First-principles data

Q: What does r²SCAN give for the (0001) surface plane of Mn4FeGa3 [#162]?
A: The E_surf is 1.46 J/m2.

Task: estimate the r²SCAN result for the (101) surface of ScFe6Ga6 [Immm].
Answer: E_surf 1.72 J/m2

Q: What does r²SCAN give for the (113) surface of ThCuAs2 [P4/nmm]?
A: The E_surf is 0.99 J/m2.

Task: estimate the r²SCAN result for the (30-31) surface plane of hexagonal Mn3Ge.
Answer: E_surf 1.31 J/m2

Task: estimate the r²SCAN result for the (11-20) surface plane of MnFeGa [#194].
Answer: E_surf 1.66 J/m2

Q: What does r2SCAN+rVV10 give for the (100) surface plane of NaCl-type ScBi?
A: The E_surf is 0.68 J/m2.

Q: What does r²SCAN give for the (110) surface plane of ZrGa [#141]?
A: The E_surf is 1.75 J/m2.

Task: estimate the r²SCAN result for the (112) surface plane of KNbF6 [#132].
Answer: E_surf 0.16 J/m2

Task: estimate the r²SCAN result for the (105) surface plane of TcCoGa [#107].
Answer: E_surf 2.03 J/m2

Task: estimate the r²SCAN result for the (310) surface plane of CuCdGaS3 [#20].
Answer: E_surf 0.50 J/m2

Q: What does r²SCAN give for the (112) surface plane of Y2Zn5Si [#63]?
A: The E_surf is 1.40 J/m2.

Task: estimate the r²SCAN result for the (011) surface plane of UMn6Ge6 [#71].
Answer: E_surf 1.40 J/m2